Simulation summary

Within LAK on r2SCAN geometries, an O atom (bonded to 1 In and 2 Ga; 3.05 Å from the defect) at an O vacancy holding one H (charge -1; as H on metal; the missing O was bonded to 2 In and 2 Zn; nearest metals In at 1.7 Å, Zn at 1.8 Å, In at 2.1 Å, Zn at 2.3 Å and Ga at 3.4 Å) in low-density non-crystalline InGaZnO$_{4}$ (mass density 5.24 g/cm³) (remark: such values missed their lab check; a learned potential made the glass; it may ionize in a larger cell; metals trap two of the electrons, and in HSE06 such forms are almost never as stable as charge +1) is found to have a quadrupole coupling C_Q of ¹⁷O of 4.56 MHz.